First-principles data

Crystal  Space group  Functional  Result
EuCd2I6  R-3m  r2SCAN+rVV10  conduction-band effective mass parallel to the ab plane 0.53 m_e; c-axis electron effective mass 1.8 m_e
Cs2Ge3Br8  C2/m  r2SCAN+rVV10  electron effective mass along b 0.38 m_e; c-axis electron effective mass 0.63 m_e; effective electron mass along a* 3.2 m_e
CsYSeS  P63mc  r2SCAN+rVV10  conduction-band effective mass parallel to the ab plane 0.49 m_e; c-axis electron effective mass 0.56 m_e
Y3VO5(OH)3  P21/m  r2SCAN+U  effective electron mass at 7° to the c direction 3.5 m_e; electron effective mass along b 7.1 m_e; conduction-band effective mass 7° off the bc-plane normal 8.7 m_e
Rb2CdSnBr6  R-3  r2SCAN+rVV10  conduction-band effective mass parallel to the ab plane 0.33 m_e; c-axis electron effective mass 0.37 m_e
Ag2MgP2S6  C2/c  DFT-r2SCAN  electron effective mass along b 0.24 m_e; conduction-band effective mass along a 0.25 m_e; me* (⊥ ab) 11 m_e
K3Pr2DyTe6  C2/m  r2SCAN+rVV10  conduction-band effective mass along a 0.42 m_e; electron effective mass along b 0.42 m_e; me* (⊥ ab) 0.72 m_e
C8H13CdCl2N5O4  P-1  r2SCAN+rVV10  effective electron mass along a direction 5° from [010] 6.7 m_e; conduction-band effective mass 16° off the bc-plane normal 16 m_e
Cm(OH)2F  P21/m  DFT-r2SCAN  electron effective mass along b 0.52 m_e; electron effective mass me* at 14° from the (001) normal 0.55 m_e; effective electron mass at 14° to the a direction 0.60 m_e
BaAg4Br6  I-42m  r2SCAN+rVV10  conduction-band effective mass parallel to the ab plane 0.39 m_e; c-axis electron effective mass 0.31 m_e
Na3PO3Se  R3c  DFT-r2SCAN  conduction-band effective mass parallel to the ab plane 0.42 m_e; c-axis electron effective mass 0.34 m_e
Fe2Mo2O7(SeO3)2·H2O  C2/c  r2SCAN+U  effective electron mass at 17° to the a direction 26 m_e; electron effective mass along b 32 m_e; electron effective mass me* at 17° from the (001) normal 34 m_e
YSbO4  P21/c  DFT-r2SCAN  electron effective mass along b 0.48 m_e; electron effective mass me* at 2° from the (001) normal 0.56 m_e; effective electron mass at 2° to the a direction 0.67 m_e
Cs2RbKI4  P2/m  r2SCAN+rVV10  electron effective mass me* at 6° from the (001) normal 0.35 m_e; electron mass transverse to that direction 0.36 m_e
La2YRhO6  P21/c  DFT-r2SCAN  electron effective mass me* at 3° from the (001) normal 0.69 m_e; electron mass transverse to that direction 2.0 m_e
C7H14Cl2N4O2Zn  P-1  r2SCAN+rVV10  c-axis electron effective mass 6.6 m_e; effective electron mass at 6° to the a direction 12 m_e; effective mass of electrons (5° from the normal to the a–c plane) 28 m_e